{"formula": "amorphous In-Ga-O with In:Ga = 1:5", "case": "Ga atom (bonded to 5 O; to 4 O without the defect; 3.82 Å from the defect) at an O vacancy (charge +2; the missing O was bonded to 3 Ga; nearest metals Ga at 1.6 Å, Ga at 2.4 Å, Ga at 3.1 Å, In at 3.3 Å and Ga at 3.6 Å)", "xc": "r²SCAN", "remark": "not checked against measurements; a learned potential made the glass; includes a lasting rearrangement of the glass; without the cell's charged background, about 0.2 eV higher per unit of positive charge; with the core hole its sign may differ", "Ga 1s BE shift (initial state only) vs. mean Ga BE of the defect-free film [eV]": -0.39, "Ga 1s BE shift (initial state only, same atom, defective minus pristine) [eV]": -0.19}
{"formula": "amorphous In-Ga-O with In:Ga = 1:2", "case": "Ga atom (bonded to 4 O; to 5 O without the defect; 2.68 Å from the defect) at an O vacancy holding one H (charge -1; as H on metal; the missing O was bonded to 2 In and 1 Ga; nearest metals In at 1.9 Å, In at 1.9 Å, Ga at 1.9 Å, In at 3.3 Å and Ga at 3.5 Å)", "xc": "r²SCAN", "remark": "not checked against measurements; a learned potential made the glass; metals trap two of the electrons, and in HSE06 such forms are almost never as stable as charge +1; without the cell's charged background, about 0.2 eV higher per unit of positive charge; with the core hole its sign may differ", "Ga 1s BE shift (initial state only) vs. mean Ga BE of the defect-free film [eV]": 0.30, "Ga 1s BE shift (initial state only, same atom, defective minus pristine) [eV]": 0.19}